Calculated properties

* FeCo₃Ni₁₂ (space group Amm2): r2SCAN meta-GGA volume 10.7 Å³ per atom
* SrPbH₆ (space group R-3): DFT-LDA (remark: doubtful) volume 11.2 Å³ per atom
* HfZrCu₆ (space group R-3): DFT (PBEsol) volume 13.9 Å³ per atom
* Ba₂AuAs (space group Immm): SOGGA11 volume 32.7 Å³ per atom
* Ta₄Si₃ (space group I4/mmm): SevenNet-l3i5 (machine-learned potential) volume 16.0 Å³ per atom
* BeP₂ (space group P2₁/c): PET-OMAD-S (machine-learned potential) volume 16.0 Å³ per atom
* LaPdGaAl₂ (space group Imm2): r2SCAN meta-GGA volume 20.3 Å³ per atom
* InGa₄As₅ (space group I-4m2): r2SCAN+rVV10 volume 23.6 Å³ per atom
* WRu₅ (space group P-62m): r2SCAN meta-GGA volume 13.9 Å³ per atom
* MgCuS2 (space group P3m1): DFT (PBEsol) volume 19.7 Å³ per atom
* Ag3AsO3 (space group R3c): MACE-MPA-0 (machine-learned potential) volume 14.7 Å³ per atom
* Mg₂La₂Sb₂O (space group I4/mmm): MACE-MPA-0 (machine-learned potential) volume 23.9 Å³ per atom